DFT results

compound	space group	case	measured	theory	remark	result
Li12Nb4PO13	P1	-	-	r²SCAN	doubtful	calculated maximum bandgap in the neighbourhood of the Fermi energy 0.867 eV
Cu3Nb2O8	P-1	-	-	PBEsol+DMFT	not the ground state	maximum dynamically screened moment of a d shell in the paramagnetic state 0.932 μB; maximum equal-time d-shell moment 0.980 μB
GaAlBi2	I-42d	(110) surface, 9.0 Å film	-	MS-B86bl	-	calculated bandgap 0.48 eV
huntite-type TmAl3B4O12	-	-	-	r2SCAN+SOC	doubtful	maximum atom-resolved spin moment 1.872 μB; magnitude of the largest atomic orbital magnetic moment 1.054 μB
Ga5PAs2Sb2	I-4m2	(100) surface, 8.2 Å film	-	HSEsol	-	VBM depth below vacuum 5.08 eV
Pt12GaSn3	P4/mmm	-	-	r²SCAN	-	a-axis lattice constant 4.001 Å; unit-cell parameter c 15.95 Å
Li4Ba2Cd4Si3Ge	Cm	-	-	PET-OMat-S (machine-learned potential)	-	Voigt–Reuss–Hill shear modulus 25.69 GPa; Hill-averaged Young's modulus 63.34 GPa; maximum phonon frequency at Γ (simulation cell) 326.9 1/cm; ΔE_mix vs. R-3m Li2BaCd2Ge2 and R-3m Li2BaCd2Si2 0.900 meV per atom; Poisson's ratio from the Hill-averaged bulk and shear moduli 0.233; longitudinal acoustic velocity (polycrystalline average) 3.946 km/s
Ba2SrAu3In9	Fmm2	-	-	vdW-DF2	-	DOS within ~0.4 eV of EF 0.427 states/eV per atom
ZrPdTe4	P-3m1	-	-	r2SCAN+rVV10	-	a-axis lattice constant 4.007 Å; unit-cell parameter c 12.13 Å
NbSn2	I4/mmm	(100) surface, 5.4 Å film	bulk NbSn2 (Fddd): band gap 0 eV (a metal, no gap)	HSE06	-	calculated bandgap 0.00 eV
RuCo3	P-6m2	-	-	PBEsol	-	volume 11.2 Å^3/atom
FeIr3	Pm-3m	Cd-on-Fe substitution (Cd(Fe)), 1 in 8	-	HSE06	doubtful: it includes the strain energy of another functional's geometry	substitutional energy 1.33 eV
Cu2ZnGeTe4	I-4	Ti-on-Cu substitution (Ti(Cu)) (site 2 of 2), 1 in 8	-	HSE06	-	calculated electronic gap between occupied and empty levels 0.000 eV
NbW2Cu2Al4	C2/m	-	-	SG4	-	volume 14.5 Å^3/atom
Mg3YZn3	P63/m	(0001) surface, 6.8 Å film	-	HSE06	doubtful: it includes the strain energy of another functional's geometry	surface energy γ 0.95 J/m²
14H-lead(II) iodide	P3m1	-	PbI2 (P-3m1): band gap 2.52 eV (bulk crystal)	HSE06	-	calculated bandgap 2.94 eV